DFT results

HSE12 predicts that a sheet of ordered Hf0.25Zr0.75S2 (No. 166) (2 layers thick) has a CBM depth below vacuum of 5.10 eV.
vdW-DF3-opt1 gives a (1 1 0)-oriented BiIn3Ag2 surface (No. 42) (thickness t = 9.9 Å) a work function of 4.23 eV.
DFT (LDA) predicts that oxygen-site nitrogen (next to 1 Hf and 2 Sn) in Sn2HfGeO8 (No. 115) (1 of 16 replaced) has a calculated occupied-unoccupied gap of 0.029 eV.
optB86b-vdW gives a neutral Ni vacancy in Mo7Ni (Im-3m) (32-atom cell) (remark: doubtful: the average over energy may be far from the value at the Fermi level itself, and can even change the other way) a N(E) within ~0.4 eV of E_F of 0.890 states/eV per atom.
DFT-HSE06 gives the (10-10) surface of Co3Zn (R-3m) (5.8 Å film) a calculated band gap of 0.00 eV.
LDA (VWN) gives a (1 1 0)-oriented Pd2Nb surface (No. 139) (thickness t = 4.7 Å) a N(E) within ~0.2 eV of E_F of 0.951 states/eV per atom.
DFT-r2SCAN predicts that a sheet of ReWS3Se (No. 8) (3 layers thick) has a N(E) within ~0.2 eV of E_F of 0.458 states/eV per atom.
DFT-r2SCAN predicts that a (0 0 1)-oriented Ni4Rh5 surface (No. 139) (thickness t = 3.6 Å) has a magnetization M of 1.03 μB/atom.